Computed values

crystal, space group, case, theory, result
Zr5Co, P4/mmm, -, HSE06, K0 107 GPa
cubic ZrMgF6, -, -, r2SCAN, average volume per atom 15.9 A^3/atom
FeBa2O3, Immm, -, PBEsol, lowest optical-branch frequency at the BZ center (negative for an imaginary mode) 86.76 cm^-1
AlRu3Ta2, P4/mmm, -, r2SCAN, density 12.84 g/cm3; mean NN distance 2.676 angstrom; lattice constant a 3.116 angstrom; unit-cell edge length c 9.219 angstrom; average of the 14 shortest interatomic distances from the Ta site 2.877 angstrom
CsCl-type CoSi, Pm-3m, -, r2SCAN, average volume per atom 10.5 A^3/atom
VZrHf2N4, P4mm, at the lattice parameters of Hf2ZrTiN4, HISS, density of states N(E) averaged over approximately EF ± 0.2 eV 0.183 states/eV per atom; spin polarization ratio near the Fermi energy 5.79 %; largest on-site spin moment 2.206 Bohr magnetons
InZr4SiC2, P-6m2, -, PBEsol, density of states N(E) averaged over approximately EF ± 0.2 eV 0.354 states/eV per atom; G_VRH 93.86 GPa; E_VRH 230.9 GPa; single-crystal elastic constant C11 266.4 GPa; single-crystal elastic constant C12 74.72 GPa; single-crystal elastic constant C13 86.28 GPa
Pd2V, Cmcm, -, PBEsol, lowest optical-branch frequency at the BZ center (negative for an imaginary mode) 110.3 cm^-1